Simulation summary

tetragonal AgCl₂Cs, (100) surface, film 7.4 angstroms in thickness; HSEsol; electron affinity: 2.5 eV
cobalt(II) pyrophosphate (P2₁/c, #14), (010) surface, film 4.8 angstroms in thickness; HISS (remark: not the ground state); electron affinity: 3.1 eV
O₂S₂SnSr₂ (C2/m, #12), (010) surface, film 5.7 angstroms in thickness; r2SCAN+D3(BJ); electron affinity: 2.1 eV
Al₄AsGaSb₄ (R3m, #160), (112̄0) surface, film 8.6 angstroms in thickness; vdW-DF3-opt2; electron affinity: 4.2 eV
AsAuO₄ (I4̄, #82), (100) surface, film 15.1 angstroms in thickness; TASK; electron affinity: 6.0 eV
GeSi₂Sn (P2/m, #10), (100) surface, 6.7 Å slab, dangling bonds saturated with H; r²SCAN; electron affinity: 3.9 eV
Al₃In₂P₃Sb₂ (R3m, #160), (112̄0) surface, film 4.2 angstroms in thickness; GGA-PBEsol; electron affinity: 3.8 eV
AgInMg₂S₄ (Cm, #8), (010) surface, film 4.1 angstroms in thickness; r²SCAN; electron affinity: 3.7 eV
In₈S₃Se₃Te₂, freestanding sheet; r²SCAN (remark: doubtful); electron affinity: 4.1 eV
Al4N2PAs (P3m1), (11-20) surface, 3.5 Å film; HLE17; electron affinity: 3.7 eV
Ca₃Ga₂Ge₄ (C2/m, #12), (010) surface, film 4.1 angstroms in thickness; GGA-PBEsol; electron affinity: 3.8 eV
O₄PtSn (I4₁md, #109), (110) surface, film 11.6 angstroms in thickness; SCAN+rVV10; electron affinity: 6.4 eV
Cu₂Se₃Si (Cmc2₁, #36), (100) surface, film 17.2 angstroms in thickness; GGA-PBEsol; electron affinity: 3.8 eV
theta-aluminium oxide (C2/m, #12), (100) surface, film 22.9 angstroms in thickness; r2SCAN+rVV10; electron affinity: 1.9 eV; vs lab value: Al2O3 (phase not stated): electron affinity 1 eV
CuSe₂Y (P3m1, #156), (112̄0) surface, film 8.1 angstroms in thickness; N12-SX; electron affinity: 2.7 eV
CdPb₂S₃ (Imm2, #44), (100) surface, film 8.4 angstroms in thickness; HSE; electron affinity: 3.2 eV
BaSiZn (P6₃/mmc, #194), (112̄0) surface, film 4.3 angstroms in thickness; GGA-PBEsol; electron affinity: 2.4 eV
EuFSbZn, thin (100)-oriented layer, t ≈ 8 Å, outermost Sb atoms replaced with P; r²SCAN; electron affinity: 2.0 eV
BaO₃ (Aea2, #41), (010) surface, film 14.3 angstroms in thickness; HSEsol+SOC; electron affinity: 1.1 eV
Ga₄GeSb₂Te (I4̄2m, #121), (100) surface, film 6.0 angstroms in thickness; HSE; electron affinity: 4.3 eV
AlCdSbSe (R3m, #160), (112̄0) surface, film 19.5 angstroms in thickness; mBEEF; electron affinity: 4.1 eV
NaScS2 (R-3m), (11-20) surface, 7.4 Å film; TM; electron affinity: 3.0 eV
Sr2CrN3 (P-1), (001) surface, 18.1 Å film; DFT-LDA; electron affinity: 2.7 eV
bismuth orthoborate (P2₁/c, #14), (001) surface, film 7.9 angstroms in thickness; DFT-LDA; electron affinity: 2.8 eV